Calculated properties

| crystal | symmetry | case | theory | remark | initial-state Si 2p core-level binding energy shift relative to the pristine crystal for an atom 2.8 Å from the defect center [eV] | initial-state contribution to the Si 2p XPS binding-energy shift from the pristine crystal, averaged over 2 atoms 2.9 Å from the defect centre [eV] | initial-state contribution to the Si 2p XPS binding-energy shift from the pristine crystal, averaged over 3 atoms 3.5 Å from the defect centre [eV] | initial-state contribution to the Si 2p XPS binding-energy shift from the pristine crystal, averaged over 2 atoms 3.9 Å from the defect centre [eV] | initial-state contribution to the Si 2p XPS binding-energy shift from the pristine crystal, averaged over 2 atoms 4.2 Å from the defect centre [eV] | initial-state contribution to the Si 2p XPS binding-energy shift from the pristine crystal, averaged over 3 atoms 4.6 Å from the defect centre [eV] |
|---|---|---|---|---|---|---|---|---|---|---|
| diamond cubic Si | Fd-3m | S on Si's site next to Te on Si's site, charge +2 | DFT (r2SCAN) | such values missed their lab check; one k-point can split like atoms by about 0.3 eV; the frozen core may make Si's shifts 10 to 20% too large | 1.40 | 1.40 | 1.07 | 0.68 | 0.60 | 0.44 |